Calculated properties

Task: estimate the mBEEF result for monoclinic Sn2Si5C6Ge [Cm] (remark: doubtful: it includes the strain energy of another functional's geometry).
Answer: ΔHf 0.2 eV atom⁻¹

Q: What does DFT (PBEsol) give for a (11-20)-oriented surface of rhombohedral Au2AgZn [R-3m] (slab thickness = 13.1 Å)?
A: The electron work function is 4.6 eV.